Formula, Symmetry, Case, Theory, Remark, Formation energy [eV]
wolframite-type ScTaO4, P2/c, "neutral Ta-on-Sc antisite (TaSc), vs. pure elements, 24 atoms/cell", MACE-MPA-0 (machine-learned potential), -, 3.48
hexagonal Na3Sb, P63/mmc, "neutral O interstitial, 24-atom cell, Na-rich", PBE+D3(BJ), doubtful: it includes the strain energy of another functional's geometry, -2.10
As2 C1 Sc2 Sr2, P-6m2, "neutral vacant Sc site (VSc) (3-fold site), vs. pure elements, 28 atoms/cell", r2SCAN meta-GGA, "doubtful: the cell, or its vacuum, may be too small for this result", 0.91
ordered GaTe0.25Se0.25S0.5, P3m1, "neutral vacant Ga site (VGa) (site 2 of 4), vs. pure elements, 32 atoms/cell", MACE-MPA-0+D3(BJ) (machine-learned potential), -, 2.73